DFT results

| Formula | Space group | Case | Functional | Result |
|---|---|---|---|---|
| BaCoOSe | Cmcm | +2.4% (001) biaxial strain | PBEsol | distance from Se to its farthest first-shell neighbor 2.443 Å; strain along the (001) plane normal -0.632 % |
| ordered Mg$_{0.375}$Zn$_{0.625}$S$_{0.5}$Se$_{0.5}$ | Pm | ε_[010] = +0.75%, uniaxial | PBEsol | distance from Se to its farthest first-shell neighbor 2.555 Å; mean transverse normal strain -0.237 % |
| CuSSeV | Pmm2 | +0.5% (001) biaxial strain | PBEsol | distance from Se to its farthest first-shell neighbor 2.420 Å; strain along the (001) plane normal -0.767 % |
| ordered Pb$_3$SnSe$_{1.5}$Te$_{2.5}$ | Amm2 | - | PBEsol | distance from Se to its farthest first-shell neighbor 3.143 Å |
| BaPb$_2$Se$_7$Zr | Imma | P = 1.5 GPa | PBEsol | distance from Se to its farthest first-shell neighbor 3.156 Å; relative change in volume ΔV/V$_0$ -3.504 % |
| Pb$_6$S$_3$SeTe$_2$ | C2/m | +0.5% (100) biaxial strain | PBE | distance from Se to its farthest first-shell neighbor 3.143 Å; strain along the (100) plane normal -0.357 % |
| PbSe$_2$Sn$_3$Te$_2$ | I4/mmm | +3% biaxial strain parallel to (001), zero out-of-plane strain | LDA | distance from Se to its farthest first-shell neighbor 3.140 Å |
| SeTi | Pnma | ε_[100] = +0.8%, uniaxial | PBEsol | distance from Se to its farthest first-shell neighbor 2.709 Å; mean transverse normal strain -0.328 % |
| Fe$_3$Se$_4$ | C2/m | +1.6% (010) biaxial strain | PBEsol | distance from Se to its farthest first-shell neighbor 2.531 Å |
| CdZn5S3Se3 | Cm | +3% biaxial strain in the (100) plane | LDA | distance from Se to its farthest first-shell neighbor 2.580 Å; strain along the (100) plane normal -2.002 % |
| In4Te2SeS | Cm | -1.5% biaxial strain in the (100) plane | PBE | distance from Se to its farthest first-shell neighbor 2.656 Å; strain along the (100) plane normal 1.510 % |
| Sn2SSe3 | C2/m | +2% biaxial strain in the (100) plane | PBE+D3(BJ) | distance from Se to its farthest first-shell neighbor 2.758 Å; strain along the (100) plane normal -2.449 % |
| Co$_2$GeS$_2$Se | P2$_1$ | +1.2% (010) biaxial strain | PBEsol | distance from Se to its farthest first-shell neighbor 2.401 Å; strain along the (010) plane normal -0.423 % |
| ordered NbWS$_{0.5}$Se$_{3.5}$ | Pm | +2% (001) biaxial strain | PBE+D3(BJ) | distance from Se to its farthest first-shell neighbor 2.621 Å; strain along the (001) plane normal -0.804 % |
| Se$_4$SnZr | P2/m | +3% (100) biaxial strain | PBE+D3(BJ) | distance from Se to its farthest first-shell neighbor 2.828 Å; strain along the (100) plane normal -2.769 % |
| NbW3Se8 | Pmm2 | -3% uniaxial strain along [100] | r2SCAN+D3(BJ) | distance from Se to its farthest first-shell neighbor 2.592 Å; mean transverse normal strain 0.550 % |